Calculated properties

According to HSE06 hybrid DFT, a Si_3≡C• defect near the interface of SiO₂ on the polar faces of 4H-SiC (0.8 Å into the 4H-SiC from interface 2, the C face, (000-1), of 4H-SiC against SiO2, total charge 0, reaction: C-H + HCl → C-Cl + H2) (remark: one path at one site in one model; the products have a lower arrangement; not checked against measurements) has an energy of the reaction end point, taking the isolated charge-neutral passivated site plus HCl(g) as zero of 5.13 eV.